Crystal & Symmetry & Case & Method & Remark & E$_{vac}$ − E$_F$ [eV] \\
\hline
Mo$_2$N$_3$ & No. 8 & (0 1 0) facet, 17.1 Å film & DFT-PBEsol & doubtful & 4.16 \\
VTi3C3N & R3m & (11-20) surface, 4.5 Å film & MS-B86bl & - & 3.74 \\
HfCu2In & Fm-3m & (110) surface, 4.5 Å film & BEEF-vdW & - & 4.32 \\
Ni5Zn2As & I4/mmm & (100) surface, 9.0 Å film & r2SCAN+rVV10 & - & 4.75 \\
Ta$_3$GeSi$_5$ & - & film with its surfaces parallel to the (001) planes, about 13 Å thick ({0001} on the underlying hexagonal axes) & optB88-vdW & - & 4.43 \\
Au2InSn & - & (100) film, about 8 Å thick ({11-20} on the underlying hexagonal axes) & DFT (LDA) & - & 4.67 \\
Ti$_2$MnFe & No. 225 & (1 1 0) facet, 8.3 Å film & DFT (LDA) & - & 4.75 \\
V$_2$Sn & No. 139 & (1 1 0) facet, 4.6 Å film & DFT-HSE06 & - & 4.86 \\